[DFT (LDA)] Sn₃PbSe₂Te₂ (I4/mmm, no. 139) (remark: doubtful: the cell and its end members may not have kept one structure): energy of mixing from Pb2SeTe and Sn2SeTe in the P4/mmm structure = -2.449 meV/atom